First-principles data

At the DFT-r2SCAN level, La2ReO5 (I4/m, No. 87) shows a highest polar longitudinal frequency of 693 cm-1. According to DFT-r2SCAN, TiMnCoGe (F-43m, No. 216) has a highest polar longitudinal frequency of 371 cm-1.